Calculated properties

compound; symmetry; method; V/N [Å³ per atom]
tetragonal Ca2AgAu4Sb3; P-4m2, #115; PET-MAD-S 1.6 (machine-learned potential); 23.8